First-principles data

## NaCl-type NaI(100)/cubic AlAs(100) heterointerface
r2SCAN+rVV10 with HSE06 band edges results
valence-band edge of NaI above that of AlAs: -0.866 eV
conduction-band edge of NaI above that of AlAs: 1.62 eV